Computed values

compound; system; functional; remark; result
bare Si(100), with buckled dimers (p(2×2)); "surface Si atom (bonded to 3 Si, and to Al of the adsorbate; 0.2 Å below the adsorbate-free surface's top heavy atom) beside intact adsorbed AlEt3, coverage 0.85 per nm²"; HSE06 ΔSCF on r2SCAN+rVV10 geometries; "its lab check passed, but had no case like this; at best metastable, as a reacted form is lower"; "core-level Si 2p3/2 binding energy (from the vacuum level of the adsorbate-free surface, calibrated to one measured line) 103.91 eV; core-level Si 2p3/2 binding-energy shift (relative to the substrate's own line) -0.38 eV"
F-terminated amorphous SiO2 (4.1 F nm⁻²); "surface Si atom (bonded to F and 3 O; 1.6 Å below the surface's top heavy atom; one of 4 alike)"; r2SCAN ΔSCF on r2SCAN+rVV10 geometries; "its lab check passed, but had no case like this; one small patch, and a learned potential made the glass; the surface is metastable, as it has a lower form"; "core-level Si 2p3/2 binding energy (from the vacuum level, calibrated to one measured line) 109.78 eV; core-level Si 2p3/2 binding-energy shift (relative to the substrate's own line) 0.27 eV; initial-state part of the Si 2p3/2 shift (relative to the substrate's own line) 0.00 eV; final-state (screening) part of the Si 2p3/2 shift (relative to the substrate's own line) 0.27 eV"
NiSi(010) (clean surface, Pnma indexing, b = shortest axis); "surface Si atom (bonded to 4 Ni and Si, and to C and Co of the adsorbate; 0.1 Å above the adsorbate-free surface's top heavy atom) beside intact adsorbed CoCp(CO)2, adsorption density 0.89 nm⁻²"; RPBE ΔSCF on r2SCAN+rVV10 geometries; "its lab check passed, but had no case like this; the thin slab distorts; the surface is metastable, as it has a lower form; partly dissociated, with a bond stretched by over 18%; a bond of the surface opens"; "core-level Si 2p3/2 binding energy (from the Fermi level, calibrated to one measured line) 99.47 eV; core-level Si 2p3/2 binding-energy shift (relative to the substrate's own line) -0.21 eV"
bare Ir(111); "Si atom (in Cl2Si; bonded to 2 Cl, and to 3 Ir of the surface) of reacted SiHCl3 (split into Cl2Si (on Ir), H (on Ir) and Cl (on Ir)), coverage 0.98 per nm²"; RPBE ΔSCF on r2SCAN+rVV10 geometries; "its lab check passed, but had no case like this; other products may be lower"; core-level Si 2p3/2 binding energy (from the Fermi level, calibrated to one measured line) 100.74 eV
clean (100)-oriented TiN surface; Si atom (bonded to 3 H and Si, and to N of the surface) of intact adsorbed Si2H6, adsorption density 0.86 nm⁻²; r2SCAN ΔSCF on r2SCAN+rVV10 geometries; its lab check passed, but had no case like this; core-level Si 2p3/2 binding energy (from the Fermi level, calibrated to one measured line) 101.42 eV
clean C54 TiSi2(001) surface; "surface Si atom (bonded to 4 Ti, and to Si of the adsorbate; 0.1 Å above the adsorbate-free surface's top heavy atom) beside reacted SiHMe3 (split into C3H9Si (on Si and Ti) and H (on Si and Ti)), adsorption density 0.64 nm⁻²"; r2SCAN ΔSCF on r2SCAN+rVV10 geometries; "its lab check passed, but had no case like this; the thin slab distorts; the surface is metastable, as it has a lower form; other products may be lower"; "core-level Si 2p3/2 binding energy (from the Fermi level, calibrated to one measured line) 99.15 eV; core-level Si 2p3/2 binding-energy shift (relative to the substrate's own line) 0.17 eV; initial-state part of the Si 2p3/2 shift (relative to the substrate's own line) 0.26 eV; final-state (screening) part of the Si 2p3/2 shift (relative to the substrate's own line) -0.09 eV"
bare Mo(110) slab; "Si atom (in C3H7Si; bonded to C, and to 4 Mo of the surface) of reacted Si(nPr)Cl3 (split into C3H7Si (on Mo) and 3 × Cl (on Mo)), adsorption density 0.89 nm⁻²"; r2SCAN ΔSCF on r2SCAN+rVV10 geometries; "its lab check passed, but had no case like this; other products may be lower"; core-level Si 2p3/2 binding energy (from the Fermi level, calibrated to one measured line) 98.52 eV
Si-terminated bare CoSi2(111) surface (outermost trilayer Si-Co-Si); "surface Si atom (bonded to 3 Co and 2 Si, and to Zn of the adsorbate; level with the adsorbate-free surface's top heavy atom; one of 3 alike) beside reacted ZnEt2 (split into C2H5Zn (on Co and Si) and C2H5 (on Si)), adsorption density 0.91 nm⁻²"; PBEsol ΔSCF on r2SCAN+rVV10 geometries; "its lab check passed, but had no case like this; other products may be lower"; "core-level Si 2p3/2 binding energy (from the Fermi level, calibrated to one measured line) 98.92 eV; core-level Si 2p3/2 binding-energy shift (relative to the substrate's own line) -0.66 eV"
amorphous InGaZnO4 with a surface OH density of 6.9 nm⁻²; Si atom (bonded to 3 Cl and Si, and to 2 O of the surface) of intact adsorbed Si2Cl6, adsorption density 0.86 nm⁻²; HSE06 ΔSCF on r2SCAN+rVV10 geometries; "its lab check passed, but had no case like this; one small patch, and a learned potential made the glass; the surface is metastable, as it has a lower form; at best metastable, as a reacted form is lower; a bond of the surface opens"; core-level Si 2p3/2 binding energy (from the vacuum level of the adsorbate-free surface, calibrated to one measured line) 107.59 eV
Si0.5Ge0.5(100)-(2×1) with the dangling bond of every dimer atom saturated by one H; "surface Si atom (bonded to 2 Si and Ge, and to O of the adsorbate; 1.4 Å below the adsorbate-free surface's top heavy atom) beside reacted O2 (inserted into a surface Si-Si bond), adsorption density 0.82 nm⁻²"; HSE06 ΔSCF on r2SCAN+rVV10 geometries; "one random arrangement of the alloy; other products may be lower"; "core-level Si 2p3/2 binding energy (from the vacuum level of the adsorbate-free surface, calibrated to one measured line) 104.78 eV; core-level Si 2p3/2 binding-energy shift (relative to the substrate's own line) 0.78 eV"
(0001)-oriented β-Si3N4 with surface concentrations of 6.0 × 10¹⁴ NH2/cm² and 6.0 × 10¹⁴ NH/cm²; "Si atom (in C4H13N2Si; bonded to H and 2 N, and to N of the surface) of the adsorbed product of the step N-H* + SiH(NMe2)3 → N-SiH(NMe2)2* + HNMe2, adsorption density 0.67 nm⁻²"; HSE06 ΔSCF on r2SCAN+rVV10 geometries; "its lab check passed, but had no case like this; the product may have lower forms"; "core-level Si 2p3/2 binding energy (from the vacuum level of the adsorbate-free surface, calibrated to one measured line) 105.14 eV; core-level Si 2p3/2 binding-energy shift (relative to the substrate's own line) 0.47 eV"
clean (110)-oriented NiAl surface; Si atom (bonded to O and 3 C) of intact adsorbed SiMe3(OMe), adsorption density 1.08 nm⁻²; PBEsol ΔSCF on r2SCAN+rVV10 geometries; "its lab check passed, but had no case like this; the hole is probably overscreened in this small cell"; core-level Si 2p3/2 binding energy (from the Fermi level, calibrated to one measured line) 101.68 eV